At the DFT-PBEsol level, Al4PAs2Sb (I-42m) (+3% uniaxial strain along [100]) shows a lowest optical phonon frequency at Γ (imaginary shown as negative) of 85.11 cm⁻¹, a mean κ_lat (T = 300 K) of 29.43 W/mK, a κph(300 K) perpendicular to the c axis of 30.56 W/mK, a c-axis lattice thermal conductivity at 300 K of 27.17 W/mK and an average κL at 300 K (isotopically pure) of 29.81 W/mK.
At the r2SCAN+SOC level, PtLaMg (P4/nmm) shows a ΔHf of -0.9 eV per atom.
According to DFT-PBEsol, Cu6AlIr (P4/mmm) has an electronic density of states near the Fermi level (within about 0.2 eV) of 0.268 states/eV per atom.
At the DFT-PBEsol level, AlTlO2 (P63/mmc) shows a ΔHf of -2.0 eV per atom.